Computed values

Formula  Space group  Functional  Result
CrPPt5  P4/mmm  r²SCAN  maximum atomic magnetic moment μ_max 3.32 μ_B; magnetization 0.38 T; magnitude of the spin polarisation of the Fermi-level density of states 77 %; energy gain of the FM state over the most stable alternative spin configuration 17 meV per magnetic atom
half-Heusler LiMgBi  F-43m  r2SCAN+rVV10  V/N 25.5 Å³/atom